Computed values

When the formation of adsorbed molybdenum and fluorine atoms from adsorbed MoF on silicon-terminated hexagonal MoSi$_2$(10$\bar{1}$1) is calculated with r2SCAN+rVV10//rev-vdW-DF2 (remark: this method puts whole depositions too far uphill), the ΔE$_r$ (each adsorbed species calculated separately) is 0.85 eV. We ran rev-vdW-DF2 on the reaction Mo(EtCp)2* → Mo(cyclo[C(CHCH3)CHCHCHCH])(EtCp)* + H* on Mo(110) (remark: this method puts whole depositions too far uphill) and found that its ΔE$_r$ (each adsorbed species calculated separately) is -0.56 eV. We ran RPBE//r2SCAN+rVV10 on the reaction Ge2H6(g) → GeH3* + GeH3* (dissociative adsorption) at two neighbouring rebonded atoms at a step's foot (bare Si and bare Si) on otherwise hydrogen-covered silicon (001)-(2×1) surface with SB steps in the rebonded configuration (periodic surface cell, 4.73 nm²) (remark: not checked against measurements; other bonds change too; the product isn't quite the equation's) and found that its ΔE$_{rxn}$ from the separated reactants to the product is -0.77 eV. We ran rev-vdW-DF2 on Ru(cyclo-C(CH$_2$CH$_2$)CHCHCHCHCH)(CH$_2$CHCHCH$_2$)* → Ru(CH$_2$CHCHCH$_2$)* + cyclo-C(CH$_2$CH$_2$)CHCHCHCHCH* on Ru(10$\bar{1}$5) (remark: this method puts whole depositions too far uphill; a bond is so stretched that an adsorbate may be little more than its pieces) and found that its ΔE$_r$ (each adsorbed species calculated separately) is -0.57 eV. When the reaction C2H5* → C2H4* + H* on Cu(111) is calculated with RPBE//rev-vdW-DF2 (remark: not checked against measurements), the ΔE$_r$ (each adsorbed species calculated separately) is 0.20 eV. We ran r2SCAN+rVV10//rev-vdW-DF2 on the reaction Ni(CH3NC(CH3)NCH2)* → Ni* + CH3NC(CH3)NCH2* on Ni-terminated δ-Ni2Si(100) (axes b < a < c) (remark: this method puts whole depositions too far uphill) and found that its ΔE$_r$ (each adsorbed species calculated separately) is 0.10 eV. When the reaction Si-O + HCl → Si-Cl + H-O of one molecule with one Si-O bond in amorphous carbon-doped silicon oxide (SiCOH) with a methyl/Si molar ratio of two thirds (represented by Si$_{27}$C$_{18}$O$_{45}$H$_{54}$) (site-averaged over 3 representative bonds) is calculated with PBE0-D3(BJ) on r2SCAN+rVV10 geometries (remark: the same calculation in r2SCAN+rVV10 missed its lab check on reaction energies; the glass is a bond-switching model), the reaction energy relative to the gas-phase molecule and the pristine glass (negative = exothermic) is 0.44 eV. We ran rev-vdW-DF2 on the decomposition of the SiO adsorbate to O and Si adatoms on mixed Al/Rh-terminated RhAl(110) (remark: not checked against measurements) and found that its ΔE$_r$ (each adsorbed species calculated separately) is 0.45 eV. When ring opening of adsorbed cyclo[C(CHC)CHCHCHCH] to CHCHCHCHCCHC* on Ir(111) is calculated with rev-vdW-DF2 (remark: not checked against measurements), the ΔE$_r$ (each adsorbed species calculated separately) is 0.03 eV. We ran r2SCAN+rVV10 on the reaction O-H* + Hf(NMe2)4 → O-Hf(NMe2)3* + HNMe2 (Hf(NMe2)4 = tetrakis(dimethylamido)hafnium) at a full inhibitor layer of (dimethylamino)trimethylsilane (bound by SiMe3(NMe2) + H* → SiC3H9* + C2H7N; 2.7 per nm²), less one molecule per cell, on amorphous MoO$_3$ slab with a surface OH density of 4.1 per nm², modeling the native oxide on molybdenum (simulation cell cross-section 1.46 nm²) (remark: not checked against measurements; one patch of a glass that a learned potential made) and found that its ΔE, separated reactants → adsorbed products is -1.93 eV and its overall reaction energy, separated reactants to separated products is -1.44 eV. We ran r2SCAN+rVV10//rev-vdW-DF2 on the cleavage of adsorbed HN(CH$_3$)$_2$ into adsorbed N(CH$_3$)$_2$ and one H adatom on the Si-terminated (021) face of TiSi$_2$ in the C49 structure (lattice constants ordered a < c < b) (remark: not checked against measurements) and found that its ΔE$_r$ (each adsorbed species calculated separately) is -0.57 eV. When the dissociation of Rh(cyclo[C(CH$_2$)CHCHCHCH])(CHD)* into Rh(CHD)* and cyclo[C(CH$_2$)CHCHCHCH]* on the Rh(111) surface (chd: 1,3-cyclohexadiene) is calculated with optB88-vdW//rev-vdW-DF2 (remark: this method puts whole depositions too far uphill), the ΔE$_r$ (each adsorbed species calculated separately) is -0.29 eV. We ran HSE06-D3(BJ)//r2SCAN+rVV10 with a ωB97M-V cluster correction on the reaction H(g) + H* → H2(g) (abstraction by a radical) at a surface Ge atom on H/Ge(001)-(2×1) (periodic surface cell, 2.56 nm²) (remark: not checked against measurements) and found that its reaction energy ΔE, separated reactants → separated products is -1.45 eV, its reaction energy ΔE, separated reactants → adsorbed products (before desorption) is -1.48 eV and its product desorption energy is 0.03 eV. When the surface reaction CH$_3$CCH_ads → CH$_3$CC_ads + H_ads on NiAl(110), Al/Ni termination is calculated with RPBE//rev-vdW-DF2 (remark: not checked against measurements), the ΔE$_r$ (each adsorbed species calculated separately) is 0.50 eV. When the reaction Ru(tmm)(CO)3 → Ru(tmm)(CO)2* + CO (Ru(tmm)(CO)3 = tricarbonyl(trimethylenemethane)ruthenium) at a full inhibitor layer of HCOOH (bound by HCOOH + OH* → CHO2* + H2O; 4.1 per nm²) on OH-terminated amorphous SiO$_2$ (4.1 OH nm⁻²) (simulation cell cross-section 1.45 nm²) is calculated with ωB97M-V//r2SCAN+rVV10 (remark: not checked against measurements; one patch of a glass that a learned potential made; the slab has a lower form), the ΔE, separated reactants → adsorbed products is 0.83 eV. When the surface reaction CH$_3$N(a) → CH$_2$N(a) + H(a) on the N termination of ε-TaN(10$\bar{1}$1) is calculated with RPBE//rev-vdW-DF2 (remark: not checked against measurements), the ΔE$_r$ (each adsorbed species calculated separately) is -0.15 eV. We ran ωB97M-V//r2SCAN+rVV10 on the reaction HfCl4 → HfCl3* + Cl* at a full inhibitor layer of hexanethiol (bound by HexSH + OH* → C6H13S* + H2O; 4.2 per nm²), less one molecule per cell, on amorphous HfO2 with 6.7 OH per nm² (1.19 nm² cell) (remark: not checked against measurements; one patch of a glass that a learned potential made) and found that its ΔE, separated reactants → adsorbed products is -1.54 eV. We ran r2SCAN+rVV10//rev-vdW-DF2 on CH$_2$C* → CH$_2$* + C* on the Mo/N-terminated β-Mo$_2$N(001) surface (remark: not checked against measurements) and found that its ΔE$_r$ (each adsorbed species calculated separately) is -0.18 eV. We ran RPBE//rev-vdW-DF2 on *SiClI$_3$ → *SiClI$_2$ + *I on TaSi$_2$(10$\bar{1}$2) (Si-terminated) (remark: not checked against measurements; the surface itself rearranges) and found that its ΔE$_r$ (each adsorbed species calculated separately) is -1.20 eV. We ran PBE0-D3(BJ) on r2SCAN+rVV10 geometries on the reaction Si-O + HCl → Si-Cl + H-O of one molecule with one Si-O bond in amorphous Si$_{36}$F$_8$O$_{68}$ representing fluorosilicate glass (SiOF) with 7 at.% F (at a typical Si–O–Si linkage of 142°, breaking bond 1.62 Å, target Si bonded to 4 O, leaving O to 2 Si) (remark: the same calculation in r2SCAN+rVV10 missed its lab check on reaction energies; the glass is a bond-switching model) and found that its reaction energy relative to the gas-phase molecule and the pristine glass (negative = exothermic) is 1.03 eV. When *CH$_2$CH → *CH$_2$C + *H on Al$_3$Ti(110) (Al-terminated) is calculated with r2SCAN+rVV10//rev-vdW-DF2 (remark: not checked against measurements), the ΔE$_r$ (each adsorbed species calculated separately) is 0.07 eV. When the reaction N-H* + MoF6 → N-MoF5* + HF on amorphous Si2N2O with 1.7 NH2, 3.4 OH and 3.4 NH per nm² (1.18 nm² cell) is calculated with r2SCAN+rVV10 (remark: not checked against measurements; its edge-sharing tetrahedra may be unusually reactive; one patch of a glass that a learned potential made; other bonds change too; the adsorbed by-product has given its proton to another atom; the slab has a lower form), the ΔE, separated reactants → adsorbed products is -1.00 eV and the by-product desorption energy is 1.04 eV. We ran optB88-vdW//rev-vdW-DF2 on the surface reaction HCOOH(ads) + Cl(ads) → HCOO(ads) + HCl(ads) on Co(0001) (remark: not checked against measurements) and found that its ΔE$_r$ (each adsorbed species calculated separately) is 0.91 eV. When the reaction Si-C + NH3 → Si-NH2 + H-C of one molecule with one Si-C bond in hydrogen-free silicon oxycarbide glass with 9 atomic percent carbon (simulated as Si$_{42}$C$_{10}$O$_{64}$) (r(Si–C) = 2.05 Å, one bond selected for low E$_{TS}$, attacked Si CN = 2 (O) + 2 (C), leaving C CN = 4 (Si), θ(Si–C–Si) = 100°/101°/113° to this bond) is calculated with rev-vdW-DF2 on r2SCAN+rVV10 geometries (remark: the same calculation in r2SCAN+rVV10 missed its lab check on reaction energies; the glass is a bond-switching model), the reaction energy relative to the gas-phase molecule and the pristine glass (negative = exothermic) is -0.25 eV.